DFT results

At the DFT-r2SCAN level, Bi2 Pb7 Pd1 (I4/m) shows a density of 10.73 g/cm3, a decomposition energy (negative if stable) of 14 meV/atom, an atomization energy per atom of 2.90 eV/atom and a D(EF) of 0.36 per eV per atom.